transition-state theory on r²SCAN+rVV10 predicts that the reaction O-H* + Hf(NMe2)4 → O-Hf(NMe2)3* + HNMe2 (Hf(NMe2)4 = tetrakis(dimethylamido)hafnium) at a full inhibitor layer of p-toluidine (bound by toluidine + OH* → C7H8N* + H2O; 4.2 per nm²), less one molecule per cell, on amorphous HfO2 surface with an OH density of 6.7 nm⁻² (supercell area 1.19 nm², p_gas = 10 Pa) (remark: not checked against measurements; from a constrained structure, not a true saddle; one patch of a glass that a learned potential made; with estimated vibrations) has a log10 of the net rate per site in s⁻¹ at 150 °C, for this reaction in the absence of competing ones of -29.0, a log10 of the net rate per site in s⁻¹ at 250 °C, for this reaction in the absence of competing ones of -24.5 and a log10 of the net rate per site in s⁻¹ at 350 °C, for this reaction in the absence of competing ones of -21.4. r²SCAN+rVV10 predicts that bis(ethylcyclopentadienyl)ruthenium adsorbed on a full inhibitor layer of diethyl sulfide (bound by Et2S → C2H5S* + C2H5*; 2.2 per nm²) on clean TiN(100) surface (supercell area of 1.78 nm²) (remark: not checked against measurements) has a molecular E_ads, negative for exothermic adsorption of -0.82 eV.